Simulation summary

surface reaction N2O_ads → NO_ads + N_ads on single-crystal Ru(0001); rev-vdW-DF2 (remark: this method missed its lab check); activation energy from the adsorbed reactant 0.07 eV; apparent activation energy relative to the gas-phase reactant -1.18 eV
surface reaction MoI_ad → Mo_ad + I_ad on O/Mo(110) (O precoverage 8.0 atoms nm⁻²), lateral cell area: 1.12 nm²; rev-vdW-DF2 (remark: this method missed its lab check on clean surfaces' barriers; the layer rearranges into a higher form than its reference, and a lower one may exist; the barrier may be too high, as the path starts above the reactants' lowest state); activation energy from the adsorbed reactant 0.95 eV; activation barrier for the back reaction starting from separately adsorbed products 0.61 eV
the reaction PF2* → PF* + F* on Rh(211); RPBE//rev-vdW-DF2; activation energy from the adsorbed reactant 0.66 eV
decomposition of surface-bound HCHO to surface-bound HCO and H on Ir(111) with 13.6 coadsorbed F atoms per nm², lateral cell area: 1.03 nm²; RPBE//rev-vdW-DF2; activation energy from the adsorbed reactant 0.76 eV; activation barrier for the back reaction starting from separately adsorbed products 0.85 eV
the reaction MoOBr2* → MoBr2* + O* on Si-terminated tetragonal MoSi2(112); RPBE//rev-vdW-DF2; activation energy from the adsorbed reactant 0.27 eV